Within DFT (r2SCAN), an O atom (neighbours Ga at 1.79 Å (which has 4 O), Ga at 1.83 Å (3 O), Zn at 2.46 Å (5 O); 3.4 Å from the defect) at an O vacancy (charge +1; the missing O was bonded to 2 Ga and 1 Zn; nearest metals Ga at 1.8 Å, Ga at 1.9 Å, Zn at 2.7 Å, Ga at 3.5 Å and Zn at 3.6 Å) in amorphous In-Ga-Zn oxide (In:Ga:Zn = 1:3:2) (remark: a learned potential made the glass; this form is never the stable one in HSE06) is found to have a net s spin on the atom (in its PAW sphere) of 0.002 electrons and a net p spin on the atom (in its PAW sphere) of 0.061 electrons.

An H atom (neighbours Zn at 1.75 Å (which has 4 O), Ga at 1.80 Å (4 O), In at 2.40 Å (4 O); nearest O at 2.52 and 2.55 Å) at an O vacancy holding one H (charge 0; as H on metal; the missing O was bonded to 2 In, 1 Ga and 1 Zn; nearest metals Zn at 1.9 Å, In at 1.9 Å, Zn at 2.7 Å, In at 2.7 Å and In at 3.5 Å) in non-crystalline In–Ga–Zn oxide with [In]:[Ga]:[Zn] = 4:1:1 was studied in HSE06 on r2SCAN geometries (remark: a learned potential made the glass; it may ionize in a larger cell; this form is never the stable one in HSE06), where its net s spin on the atom (in its PAW sphere) equals 0.009 electrons.

Within LAK on r2SCAN geometries, an O atom (neighbours Ga at 1.89 Å (which has 3 O), Ga at 2.03 Å (5 O), In at 2.29 Å (6 O); 2.49 Å from the defect) at an O vacancy (charge +1; the missing O was bonded to 3 Ga; nearest metals Ga at 1.6 Å, Ga at 1.8 Å, Ga at 2.1 Å, Ga at 3.2 Å and Ga at 3.9 Å) in amorphous In-Ga oxide (In:Ga = 1:5) (remark: a learned potential made the glass; this form is never the stable one in HSE06) is found to have a net s spin on the atom (in its PAW sphere) of 0.006 electrons and a net p spin on the atom (in its PAW sphere) of 0.079 electrons.

An In atom (neighbours O at 2.07, 2.09, 2.19, 2.27 and 2.32 Å; nearest metal Ga at 2.97 Å; 2.39 Å from the defect) at an O vacancy holding one H (charge 0; as H on metal; the missing O was bonded to 3 In and 1 Zn; nearest metals In at 1.8 Å, Zn at 2.1 Å, In at 2.2 Å, In at 2.4 Å and Ga at 3.3 Å) in non-crystalline In–Ga–Zn oxide with [In]:[Ga]:[Zn] = 2:1:1 was studied in HSE06 on r2SCAN geometries (remark: a learned potential made the glass; it may ionize in a larger cell; this form is never the stable one in HSE06), where its net s spin on the atom (in its PAW sphere) equals 0.072 electrons, its net p spin on the atom (in its PAW sphere) equals 0.047 electrons and its net d spin on the atom (in its PAW sphere) equals 0.012 electrons.